Calculated properties

wurtzite aluminum nitride (space group P6₃mc, hexagonal), substitutional Co on the Al site, charge -1, spin 3/2, about C3v symmetry, nucleus: Al with 4 N at 1.89 Å, 4.99 Å from the atom with the most spin by HSE06 hybrid DFT (remark: the isotropic part lacks core polarization) -> smallest-magnitude principal component of A(²⁷Al) 0.78 MHz, intermediate-magnitude principal value of the ²⁷Al hyperfine tensor 0.78 MHz, largest-magnitude principal component of A(²⁷Al) 1.54 MHz